First-principles data

crystal, symmetry, case, functional, remark, result
CaZnPF, P4/nmm, at 300 K, r2SCAN, -, median free path (heat carriers) 19 nm; median speed (heat carriers) 2.6 km/s; median lifetime (heat carriers) 7.5 ps
Cu3(AsO4)2, P-1, at 600 K, r2SCAN, -, cubic forces at classical thermal displacements percent of harmonic 25; four phonon percent of heat carrying phonons scattering 23; tunnelling percent of conductivity 15
Ga4AlSb5, R3m, electrons, HSE06 + SOC, -, Seebeck coefficient at 300 K (doping 1e+18 per cm³) -177 μV/K; Seebeck coefficient at 300 K (doping 1e+19 per cm³) -149 μV/K; Seebeck coefficient at 300 K (doping 1e+20 per cm³) -80 μV/K
pilsenite (Bi4Te3), R-3m, at 300 K, r2SCAN+rVV10, "Its ground state's k-mesh showed a gap that its calculated bands lack, so these runs had an insulator's smearing and k-points, and their numbers may be far off; metallic, and in good metals electrons carry most of the heat; the lattice part leaves out scattering by electrons, so may be too high", lattice thermal conductivity 1.7 W/(m K); isotopically pure lattice thermal conductivity 1.7 W/(m K); lattice thermal conductivity in 100 nm grains 1.3 W/(m K); lattice thermal diffusivity 1.4 mm²/s; isochoric heat capacity 1.18 MJ/(m³ K); heat capacity weighted anharmonic linewidth percent of frequency 1.7
KSbB2O6, Cc, valence-band holes, r2SCAN + SOC, "The holes are so heavy that they may hop rather than move in bands, which the calculation assumes", highest power factor over relaxation time (300 K) 8.9 ×10¹⁰ W/(m K² s); highest power factor over relaxation time (600 K) 11 ×10¹⁰ W/(m K² s); highest power factor over relaxation time (900 K) 11 ×10¹⁰ W/(m K² s)
Cu3AuS2 (copper gold sulfide), P1, CB electrons, HSE06 + SOC, -, "highest power factor over relaxation time (with a coefficient of at least 100 microvolt per K, 300 K) 6.6 ×10¹⁰ W/(m K² s)"
Cs2PdAs2 (cesium palladium arsenide), Cmcm, -, r2SCAN + SOC, "The undoped crystal's own electrons and holes change the coefficient by 10 μV/K or more up to 10¹⁹ per cm³ at 900 K, and the second set's often at heavier doping and lower temperature too. Those values hang on the gap, and on giving electrons and holes the same relaxation time. r2SCAN usually makes a gap too narrow. HSE06 gives these bands a gap of 1.40 eV", undoped Seebeck coefficient with scattering by density of states (600 K) -456 μV/K; undoped Seebeck coefficient with scattering by density of states (900 K) -356 μV/K
Ag3SnP7 (silver tin phosphide), P2_1/m, CB electrons, HSE06 + SOC, -, "highest power factor over relaxation time (with a coefficient of at least 100 microvolt per K, 300 K) 9.1 ×10¹⁰ W/(m K² s)"
Ca2TiTaO6, P21/m, -, r2SCAN+U and HSE06, -, highest polar longitudinal frequency 785 cm-1
HfNb3O6 (hafnium niobium oxide), R-3, -, r2SCAN + SOC, "The undoped crystal's own electrons and holes change the coefficient by 10 μV/K or more up to 10¹⁸ per cm³ at 900 K, and the second set's often at heavier doping and lower temperature too. Those values hang on the gap, and on giving electrons and holes the same relaxation time. r2SCAN usually makes a gap too narrow. HSE06 gives these bands a gap of 2.00 eV", undoped conductivity over relaxation time (900 K) 0.0037 ×10¹⁸ per Ω m s
Sc4O4Se3, Amm2, -, r2SCAN, -, spontaneous polarisation 4.1 μC/cm²; switching barrier upper bound 26.3 meV/atom; polar well depth upper bound -12.1 meV/atom; non-polar reference's energy above the crystal -12.1 meV/atom
Na2ZnS2 (sodium zinc sulfide), Ibam, CB electrons, HSE06 + SOC, -, Seebeck coefficient at 900 K (doping 1e+18 per cm³) -468 μV/K; Seebeck coefficient at 900 K (doping 1e+19 per cm³) -274 μV/K; Seebeck coefficient at 900 K (doping 1e+20 per cm³) -108 μV/K